Calculated properties

1. Al$_{2}$AgLiSe$_{4}$ (space group #82): PBEsol min. optical phonon freq. at Γ (imag. as negative) 44.19 cm⁻¹, orientationally averaged electronic relative permittivity ε$_{r}$,∞ 6.127, isotropically averaged refractive index n(λ → ∞) 2.475, optical birefringence (extraordinary minus ordinary) -0.016